DFT results

[optB86b-vdW] orthorhombic Al5Ga2P7 (#44), neutral native Al interstitial (Al_i), 28-atom cell, from the pure elements (remark: doubtful: it includes the strain energy of another functional's geometry): energy of formation = 3.90 eV
[PET-MAD-S 1.6 (machine-learned potential)] triclinic Ta4Hf3C7 (#1), neutral C vacancy (V_C) (site 1 of 7), 42-atom cell, from the pure elements: energy of formation = 1.10 eV
[LDA] trigonal Zn2Cu2Ca3P4 (#164), neutral interstitial H (H_i), 44-atom cell, from the pure elements (remark: doubtful: it includes the strain energy of another functional's geometry): energy of formation = 0.12 eV
[HSE] hexagonal Ru12Zr2Si7 (#174), neutral native Zr interstitial (Zr_i), 42-atom cell, from the pure elements (remark: doubtful: it includes the strain energy of another functional's geometry): energy of formation = 1.89 eV
[HSE] In3Ga4AlSb8 (Cm), neutral Al-on-In antisite (site 2 of 3), 48-atom cell, from the pure elements (remark: doubtful: it includes the strain energy of another functional's geometry): energy of formation = -0.23 eV
[WC] orthorhombic ordered Cd0.25Zn0.75Te (#25), neutral Te vacancy (V_Te) (next to 2 Cd and 2 Zn), 32-atom cell, from the pure elements: energy of formation = 2.36 eV
[GGA-PBEsol] orthorhombic ordered In0.875Ga0.125Sb (#25), neutral In vacancy (V_In) (site 1 of 5), 32-atom cell, from the pure elements (remark: doubtful): energy of formation = 2.15 eV
[GGA-PBEsol] HfZrAsP (P-3m1), neutral Hf vacancy, 32-atom cell, from the pure elements: energy of formation = 3.76 eV